Computed values

| formula | space group | system | theory | remark | result |
|---|---|---|---|---|---|
| cubic Fe3CuO | Pm-3m, #221 | - | PET-OMat-S (machine-learned potential) | - | volume 14.1 Å³/atom |
| tetragonal NiZnC4N4 | P4_2/mcm, #132 | at 6 GPa | r2SCAN meta-GGA | - | volume 14.6 Å³/atom |
| rhombohedral ordered Al0.5Ga0.5 | R-3m, #166 | -1% biaxial strain parallel to (0001) | DFT (PBEsol) | doubtful: the k-mesh, or the interpolation on it, may be too coarse | energy relative to the unstrained cell 1.427 meV/atom; mean in-plane stress, positive in tension -1.372 GPa |
| rhombohedral NiAgCu5 | R3m, #160 | +2% biaxial strain parallel to (0001) | r2SCAN meta-GGA | - | calculated band gap 0.00 eV |
| tetragonal ScPt5Sb | P4/mmm, #123 | +1.2% uniaxial deformation along [100] | DFT (PBEsol) | - | density of states within about 0.2 eV of the Fermi level 0.159 states/eV per atom; energy relative to the unstrained cell 1.222 meV/atom; uniaxial stress, positive in tension 1.999 GPa |
| rhombohedral V4Re3 | R-3m, #166 | - | MACE-MPA-0 (machine-learned potential) | - | bulk modulus 334 GPa |
| tetragonal LaVS4 | I4_1/a, #88 | - | DFT (PBEsol) | - | calculated smallest direct gap 0.689 eV |
| triclinic C28H12F4N4O2S2 | P-1, #2 | at 1 GPa | rVV10 | doubtful: the gap is so narrow that the bands may be inverted | mean electron effective mass 1.55 m_e |